CaCo2F6 (P-31m, no. 162), (10-10) face, CoF2-terminated, with CaF2 beneath; r2SCAN+U; change in distance of the outermost Co atoms from the slab midplane on relaxation -0.10 Å; change in distance of the outermost F atoms from the slab midplane on relaxation 0.01 Å
AuInSe2 (I-42m), (001) surface, ending in Au over 2 Se; r2SCAN+rVV10; change in distance of the outermost Au atoms from the slab midplane on relaxation -0.03 Å
Sc7AsS5 (Cmcm), (001) surface, ending in half a plane of ScAs over Sc; r²SCAN; change in distance of the outermost Sc atoms from the slab midplane on relaxation -0.06 Å; change in distance of the outermost As atoms from the slab midplane on relaxation -0.36 Å
BMo (I4_1/amd, no. 141), (103) face, Mo-terminated, with Mo and B beneath; r²SCAN; change in distance of the outermost Mo atoms from the slab midplane on relaxation -0.20 Å
RuPdAl2 (P4/mmm), (100) surface, ending in half a plane of Al over RuPd; r²SCAN; change in distance of the outermost Al atoms from the slab midplane on relaxation -0.28 Å
Bi2O5Ti (Cmc2_1, no. 36), (100) face, O-terminated, with Bi, O and TiO beneath; r²SCAN; change in distance of the outermost O atoms from the slab midplane on relaxation -0.19 Å
MgO4PtZn (Imma, no. 74), (101) face, terminated by a half layer of Mg, with Zn beneath; r²SCAN; change in distance of the outermost Mg atoms from the slab midplane on relaxation -0.20 Å
Ag2MgSiTe4 (I-42m, no. 121), (001) face, terminated by a half layer of Ag, with 2 Te beneath; r2SCAN+rVV10; change in distance of the outermost Ag atoms from the slab midplane on relaxation -1.30 Å
Se3TeZn4 (R3m, no. 160), (11-20) face, Se3TeZn4-terminated, with Se3TeZn4 beneath; r2SCAN+rVV10; change in distance of the outermost Te atoms from the slab midplane on relaxation 0.54 Å; change in distance of the outermost Se atoms from the slab midplane on relaxation 0.04 Å
orthorhombic H2Sr, (100) face, H-terminated, with H and Sr beneath; r²SCAN; change in distance of the outermost H atoms from the slab midplane on relaxation -0.33 Å
BaZnBi2 (I4/mmm), (101) surface, ending in half a plane of Bi over Bi and Zn; r2SCAN+rVV10; change in distance of the outermost Bi atoms from the slab midplane on relaxation -0.02 Å
Heusler Ni2MnGe (Fm-3m), (110) surface, ending in Ni2MnGe over Ni2MnGe; r²SCAN; change in distance of the outermost Ni atoms from the slab midplane on relaxation -0.14 Å; change in distance of the outermost Ge atoms from the slab midplane on relaxation 0.06 Å; change in distance of the outermost Mn atoms from the slab midplane on relaxation 0.16 Å
K2NaTlO3 (P21/c), (001) surface, ending in O over 2 K; r²SCAN; change in distance of the outermost O atoms from the slab midplane on relaxation -0.30 Å
C15 Fe2Lu (Fd-3m, no. 227), (110) face, terminated by a half layer of Fe, with LuFe beneath; r²SCAN; change in distance of the outermost Fe atoms from the slab midplane on relaxation -0.21 Å
antiperovskite Ca3PbO (Pm-3m), (100) surface, ending in half a plane of Ca2O over CaPb; r²SCAN (remark: The ionisation energy lies outside the usual range, so it may be wrong); change in distance of the outermost Ca atoms from the slab midplane on relaxation -0.19 Å; change in distance of the outermost O atoms from the slab midplane on relaxation -0.17 Å
PdSiTi (Pnma, no. 62), (210) face, Si-terminated, with Ti beneath; r²SCAN; change in distance of the outermost Si atoms from the slab midplane on relaxation 0.01 Å